Computed values

At the level of a mean-field microkinetic model on RPBE//rev-vdW-DF2 (worse than guessing on published processes), thermal ALD of CuAl2 on Al/Cu-terminated θ-CuAl2(101) from [Cu(Me-amd)]2, then Al(CH3)3, then H2 (doses: 10 Pa for 2 s then 100 Pa for 10 s then 100 Pa for 10 s, with 5 s purges, Me-amd: N,N'-dimethylacetamidinate) (remark: this model missed its lab check; growth from the precursor alone may be false; the precursor already loosens a ligand as it lands; the model has no sink for the precursor's carbon, so any that stays limits growth; saturation is unsure, as dense layers rebuild the surface; no growth of CuAl2, with solid C favoured; that may be false, as this functional puts deposition too far uphill; deposition starts late, within 200 more cycles) shows a net Al deposition per ALD cycle at 100 °C of 0.00 atoms/nm² and a net Cu deposition per ALD cycle at 100 °C of 0.00 atoms/nm². At the PBEsol on HSE06 geometries level, the C-Be pair (C(O)–Be(Ga)) in beta-Ga₂O₃ (space group C2/m, #12) (charge 0, spin 1/2, on the Ga site with 4 O at a mean 1.84 Å and the O site with 3 Ga at a mean 1.87 Å, about C1 symmetry, nucleus: Ga with 3 O at 1.83 to 1.89 Å and 1 C at 1.96 Å, 1.96 Å from the atom with the most spin) (remark: this charge is never the stable one; the isotropic part lacks core polarization) shows a ⁶⁹Ga isotropic hyperfine coupling of -29.0 MHz and a b(⁶⁹Ga) (axial hf term, A∥ = a + 2b) of 10.3 MHz. At the GGA-PBEsol level, the band of the Al-O stretch of OH bonded to Al and Hf (mixed with the rock of CH2 bonded to Al and C; one mode per cell) at the reacting site after the step O-H* + AlEt3 → O-AlEt2* + C2H6 on hydroxylated monoclinic HfO2(-111), with 2.3 terminal OH and 2.3 bridging OH per nm² (1.3 nm² cell) (remark: not checked against measurements; the product may have lower forms; rough, from few k-points) shows a sum of the two in-plane components of the infrared intensity per cell of 130 km/mol. At the r²SCAN level, Si-substituted AlSb (F-43m, 1.56% Si occupancy on the Al site, 2.7×10²⁰ cm⁻³) (ordered doping with neutral centers, lattice parameters constrained to undoped r2SCAN+rVV10 values, excluding spin-orbit coupling) (remark: not checked against measurements) shows a calculated E_g (undoped host) of 1.469 eV. According to LC-ωPBE-D3(BJ)/SMD//B3LYP-D4, HF cleavage of the Si-O bond of Si(CH₂Cl)(CH₃)₂-OSiH₃, a cluster model of a silylated oxide or low-k film, in water (1 M etchant, 3 more waters treated explicitly, associative channel) (remark: this method missed its lab check; in ωB97M-V/SMD it lies below a neighboring minimum, so is no barrier from that side) has a relative Gibbs free energy of TS1 (Si-F bond forming and 2 H transfers, 25 °C, separated reactants set to zero) of 103.1 kJ mol⁻¹ and a relative Gibbs energy of TS2 at 25 °C (Si-O cleavage and 2 H transfers, separated reactants set to zero) of 98.7 kJ mol⁻¹. According to r²SCAN, Fe at the coincidence interface of Mo(110) with Ti-terminated TiN(111) (one solute atom per 0.98 nm², matched at 14:13 surface cells, rotated by 0.8°, TiN strained by 0.2% and -2.7%) (remark: this method missed its lab check; an idealized interface, with no sites tried inside the TiN) has a Rice-Wang embrittlement energy per solute atom, signed negative for embrittlers and positive for cohesion enhancers, solute ending up on the Mo fracture surface of -0.29 eV and a Δ(2γ_int), solute on the Mo fracture surface of -0.05 J m⁻². At the r²SCAN level, W on Al's site in alpha-Al2O3 (space group R-3c) (net spin 1 μB at charge -2 and 0 μB at charge -3) (remark: one charge is never the lowest (negative U); a lower state was found; this method missed its lab check) shows a (−3/−2) CTL above the VBM of 6.73 eV and a (−3/−2) CTL below the CBM of 0.42 eV. According to r2SCAN+rVV10, monoclinic P21/c ZrO₂ with 6.25% cation-site Ba doping and 3.12% of O sites vacant for charge compensation (coherent with the (001) plane of the polar phase at +2% biaxial strain, in its own most stable orientation, one SQS supercell (Zr₃₀Ba₂O₆₂)) (remark: not checked against measurements) has a ΔE vs. polar Pca21 film of -19.9 meV per formula unit. According to r2SCAN+rVV10, the band of the symmetric Hf-N stretch of N bonded to two C and Hf (mixed with the rock of CH3 bonded to C; one mode per cell) at the reacting site after the step Hf(NEtMe)4 → Hf(NEtMe)3* + NEtMe* on siloxane-terminated α-quartz SiO₂(0001) (in-plane cell area of 1.4 nm²) (remark: such values missed their lab check in r2SCAN+rVV10; the product may have lower forms) has a harmonic frequency of 572 cm⁻¹ and a harmonic frequency with H replaced by D of 497 cm⁻¹. At the r²SCAN level, Mo diffusing by the vacancy mechanism in Ru₂Al₃ (space group I4/mmm, #139) (substituting for Al, as a complex with a vacant Al site) shows a net atomic charge of Mo from Bader analysis, lowest-energy state of 0.81 e, a m_Mo, lowest-energy state of 0 μB, a ground-state relaxation volume of -3.7 Å3, a shortest Mo–Ru interatomic distance in the most stable configuration of 2.56 Å and a shortest Mo–Al interatomic distance in the most stable configuration of 2.91 Å. According to r²SCAN, the C-N pair (Cᵢ–N(Si)) in Si (total magnetic moment 1 μB for q = 0 and 0 μB for q = -1) (remark: such energies were too low in their lab check) has a vertical photoionization energy for electron emission from charge state -1 of 0.20 eV and a vertical emission energy for radiative hole capture at charge state -1 of 0.57 eV. According to r2SCAN on HSE06 geometries, the Si-Be pair (Si(C)–Be(C)) in C (space group Fd3̄m, #227) (charge -1, spin 1/2, about C3v symmetry, nucleus: Be with 3 C at 1.61 Å and 1 Si at 1.86 Å, part of the defect, 1.86 Å from the atom with the most spin) has a ⁹Be Fermi contact parameter of -16.1 MHz, an axial component b of the beryllium-9 hyperfine tensor (A∥ = A_iso + 2b) of -5.32 MHz, a quadrupole interaction constant eQV_zz/h for ⁹Be of 1.61 MHz and a spin density integrated over the atom's Voronoi cell of 0.225 electrons. According to r2SCAN+rVV10, the reaction Cu(acac)2 → Cu(acac)* + acac* (dissociative adsorption) on bare Ir(111) (1.02 nm² cell) (remark: this method missed its lab check on barriers; a higher saddle may lie on the way; a lower path may exist; crowded by its periodic images; the saddle covers only a later part of the step) has a barrier height referenced to the adsorbed state of 0.56 eV and an overall energy barrier (largest rise from any state to a later one) of 0.56 eV. According to GGA-PBEsol, a Co atom occupying a Si lattice site (Co(Si)) in 3C-SiC (charge state q = 0, spin S = 1/2) (remark: rough, as its spin state depends on the k-points; rough, as an atom is too loosely held to be harmonic) has an on-site force constant of Co along the softest direction of 17.7 eV/Å², an on-site force constant of Co along the intermediate principal axis of 17.8 eV/Å² and an on-site spring constant k_max of cobalt in the direction of greatest stiffness of 17.8 eV/Å². According to r²SCAN, an O atom (bonded to 3 In; to 3 In and 1 Zn without the defect; 1.52 Å from the defect) at interstitial H (charge +1; as a hydroxyl; nearest metals In at 2.6 Å, In at 2.7 Å, In at 2.7 Å, Zn at 2.8 Å and In at 2.9 Å) in a-InZnO (In:Zn = 2:1) (remark: not checked against measurements; a learned potential made the glass; includes a lasting rearrangement of the glass; without the cell's charged background, about 0.2 eV higher per unit of positive charge; with the core hole its sign may differ) has an O 1s XPS binding energy shift (initial-state approximation) referenced to the mean of all O sites in the defect-free film of -0.04 eV and an O 1s binding energy shift without final-state effects, relative to the same atom in the absence of the defect of -0.11 eV. At the LAK with a full core hole on r2SCAN geometries level, an O atom (neighbours Ga at 1.87 Å (which has 4 O), Ga at 1.89 Å (4 O), In at 2.13 Å (5 O)) in amorphous InGaZnO₄ with a low mass density of 4.75 g cm⁻³ (defect-free, quenched sample 6, rearranged to a lower-energy structure, broadened by 1 eV, energy axis aligned to the experimental ZnO peak) (remark: not checked against measurements; a learned potential made the glass) shows a peak photoabsorption cross section in the single-peaked O K-edge spectrum of 1.19 Mb. According to HSE, Bi on Zr's site in monoclinic ZrO2 (space group P21/c) (charge 0, spin 1/2, about C1 symmetry, nucleus: O with 2 Zr at 2.03 to 2.14 Å and 1 Bi at 2.13 Å, 2.13 Å from the atom with the most spin) (remark: this charge is never the stable one) has an isotropic hyperfine interaction with the oxygen-17 nucleus of -42.2 MHz, an axial component of the ¹⁷O hyperfine tensor, (A∥ − A_iso)/2 of -19.5 MHz, a ¹⁷O C_Q of -3.50 MHz, a η_EFG of 0.34, a spin density integrated over the atom's Voronoi cell of 0.112 electrons and a s-orbital spin population in the atom's PAW sphere of 0.006 electrons. At the GGA-PBEsol level, Cr hopping between interstitial positions in MgO (path: the lowest for long-range travel, charge +1) (remark: the supercell may bias an open shell's anisotropy; not checked against measurements) shows a strain derivative of the migration barrier for biaxial strain in the (001) plane (tensile positive), minimum over orientations of -276 meV/%, a dE_m/dε for in-plane biaxial strain, (001) plane (ε > 0 in tension, max. over orientations) of 125 meV/%, a minimum strain derivative of the migration barrier over orientations, uniaxial stress along [110] (tensile strain positive) of -166 meV/% and a max. dE_m/dε over orientations (uniaxial stress ∥ [110], tensile ε > 0) of 59 meV/%. At the r²SCAN level, the Te-Si pair (Te(Sb)–Si(Sb)) in GaSb (charge 0, Cs symmetry, local vibrational mode: the 3rd highest of 3) shows an isotopic shift Δν in the harmonic approximation (³⁰Si relative to ²⁸Si at the Si atom of the defect) of -9.2 cm⁻¹. According to binary-encounter-Bethe (BEB) theory on G0W0 levels//ωB97X-D3(BJ), gaseous MgCl(OMe) (name: chloro(methoxo)magnesium) (remark: not checked against measurements) has a total electron-impact ionization cross section Q_ion(100 eV) of 10.7 Å², a total electron-impact ionization cross section Q_ion(200 eV) of 8.34 Å², a total electron-impact ionization cross section Q_ion(500 eV) of 4.84 Å² and a total electron-impact ionization cross section Q_ion(1000 eV) of 2.92 Å². At the HSE level, a-InGaZnO (In:Ga:Zn = 4:1:1) with one O atom replaced by Cl (remark: a learned potential made the glass; not checked against measurements; a lower hop is often missed; one hop doesn't show how mobile it is; the sites that gave a value needn't be typical) shows a SD of the lowest hop barrier over sites, Cl hopping at charge +1 of 0.86 eV. According to HSE06 on r2SCAN geometries, a Ga atom (bonded to 4 O; 3.57 Å from the defect) at an O vacancy holding one H (charge +1; as H on metal; the missing O was bonded to 2 In and 1 Zn; nearest metals In at 2.0 Å, Zn at 2.1 Å, In at 2.1 Å, Zn at 2.9 Å and Ga at 3.6 Å) in amorphous indium gallium zinc oxide with an atomic ratio of In:Ga:Zn = 2:1:2 (remark: such values missed their lab check; a learned potential made the glass) has a ⁷¹Ga quadrupolar coupling constant C_Q of -19.1 MHz. According to PW6B95-D3(BJ)//ωB97X-D3(BJ), an intermediate of the gas-phase ligand exchange HfH2Cl2 + AlH3 → HfH3Cl + AlH2Cl (singlet, with both the old and the new bonds) (remark: not checked against measurements) has a relative enthalpy ΔH at 298 K (isolated reactants taken as zero) of -96.6 kJ mol⁻¹. According to CCSD(T)//ωB97X-D3(BJ), the gas-phase dissociative electron attachment e⁻ + NbCl4(SMe) → NbCl3(SMe)⁻ + Cl (remark: not checked against measurements; some of this molecule's thresholds have a large triples correction) has a thermodynamic threshold energy at 0 K of 0.85 eV.